Calculated properties

When NiCoCl6 (P-31m, No. 162) is calculated with rev-vdW-DF2 (remark: doubtful: the average over energy may be far from the value at the Fermi level itself, and can even change the other way), the N(E) within ~0.2 eV of E_F is 0.488 states/eV per atom.

We ran TASK on PtNbTaS6 (Cm, No. 8) and found that its N(E) within ~0.2 eV of E_F is 0.412 states/eV per atom.